zinc silicon nitride (space group I-42d) ((001)-plane biaxial strain: +1%, cell clamped out of plane) was studied in r2SCAN, where its strain energy equals 2.872 meV per atom and its mean in-plane normal stress in the tension-positive convention equals 4.617 GPa.